Computed values

compound	space group	system	theory	result
Fe4PtNi	-	(110) film, about 8 Å thick (on the ordered crystal's own axes)	HSEsol	electronic DOS in a window of about ±0.2 eV centered on the Fermi energy 0.373 states/eV per atom; electron spin polarization in an energy window around EF -53.06 %; largest atomic spin magnetic moment 3.385 μ_B
orthorhombic scandium rhodium arsenide ScRhAs(001) slab	Pnma	15.0 Å film	DFT-r2SCAN	mean NN distance 2.567 angstrom; geometric slab thickness excluding atomic radii 13.74 angstrom; shortest nearest-neighbor distance 2.399 angstrom
Fr2MnCl4	I4/mmm	-	r2SCAN+rVV10	largest atomic spin magnetic moment 4.522 μ_B
triclinic Pt2VS4Te2	P-1	neutral tellurium antisite on the vanadium site (Te_V), 36-atom cell, from the pure elements	r2SCAN+D3(BJ)	ΔEf 2.58 eV
Y8IrZn2	P-1	neutral Y-on-Zn antisite, 33-atom cell	DFT-HSE06	electronic DOS in a window of about ±0.4 eV centered on the Fermi energy 0.650 states/eV per atom
monoclinic La-Ni-Zn compound LaNi4Zn8	C2/m	substitutional copper on the zinc site (Cu_Zn) (10-fold site), 1 in 16	vdW-DF2	electronic DOS in a window of about ±0.4 eV centered on the Fermi energy 0.544 states/eV per atom
triclinic palladium silicide Pd13Si2	P-1	-	WC	computed VBM–CBM gap 0.00 eV
tetragonal SnZrSiGeO8	I-4m2	-	TASK	directionally averaged hole effective mass (harmonic mean) 2.597 m₀
orthorhombic Ta-Ti-Tl compound TaTi4Tl3	Cmmm	-	PET-OMat-S (machine-learned potential)	cell volume per atom 19.1 A^3/atom
PtAg3	P-6m2	Mg substituting for Ag (next to 12 Ag), 16.7% Mg	BLYP	electronic DOS in a window of about ±0.4 eV centered on the Fermi energy 0.387 states/eV per atom
Cu-Al compound Cu5Al	-	thin (10-10)-oriented layer, about 8 Å thick ({11-20} on the underlying hexagonal axes), with Co for the outermost Cu	DFT-PBEsol	work function 4.67 eV
orthorhombic CoTeI	Pmmn	-	r2SCAN+rVV10	cell volume per atom 26.3 A^3/atom